1. MoNbSe₃Te (space group P3m1, No. 156), under biaxial strain of +1.6% in the (0001) plane, other dimensions fixed: r²SCAN calculated energy band gap 0.0 eV
2. Ba₂Sb₂O₅ (space group P2₁/c, No. 14): GGA-PBE effective mass of electrons 0.57 m_0
3. PbCsCl₃ (space group R3m, No. 160), (0001) biaxial strain, ε = +0.5%: GW (G0W0@PBE) calculated minimum direct energy gap 3.178 eV
4. wurtzite SiGe (space group P63mc): GGA-PBE calculated minimum direct energy gap 0.379 eV
5. ZrPbO₃ (space group P4mm, No. 99), in the unit cell of PbTiO₃: LDA effective mass of electrons 0.29 m_0
6. SnSi₅ (space group P-3m1, No. 164): GGA-PBEsol volume 22 Å³ per atom
7. Ge2Si (space group Cmcm): PET-OMAD-S (machine-learned potential) volume 22 Å³ per atom
8. NiCo₂Si₆ (space group I4/mmm, No. 139): r²SCAN volume 13 Å³ per atom